{"compound": "wurtzite GaN", "space_group": "No. 186", "system": "hydrogen interstitial neighboring arsenic substituting for nitrogen, charge 0, spin 1/2, about Cs symmetry, nucleus: Ga with 1 H at 1.82 Å and 3 N at 1.96 to 1.97 Å, with the most spin", "method": "PBEsol on HSE06 geometries", "remark": "this charge is never the stable one", "⁶⁹Ga quadrupolar coupling constant CQ [MHz]": 26.2, "spin density integrated over the atom's Voronoi cell [electrons]": 0.200}
{"compound": "β-Ga₂O₃", "space_group": "No. 12", "system": "zinc substituting for gallium neighboring aluminum substituting for gallium, charge +1, spin 1, on the Ga site with 4 O at a mean 1.84 Å and the Ga site with 6 O at a mean 2.00 Å, about C1 symmetry, nucleus: Ga with 4 O at 1.81 to 1.91 Å, 4.82 Å from the atom with the most spin", "method": "PBEsol on HSE06 geometries", "⁶⁹Ga quadrupolar coupling constant CQ [MHz]": 25.1, "spin density integrated over the atom's Voronoi cell [electrons]": -0.003}
{"compound": "MgO", "space_group": "Fm-3m", "system": "Ga on Mg's site next to Na on Mg's site, charge -1, spin 1/2, about C2v symmetry, nucleus: Ga with 6 O at 2.08 to 2.29 Å, part of the defect and with the most spin", "method": "HSE06", "remark": "this charge is never the stable one; the sign means little, as η is near 1", "⁶⁹Ga quadrupolar coupling constant CQ [MHz]": 4.56, "electric field gradient asymmetry parameter": 0.96}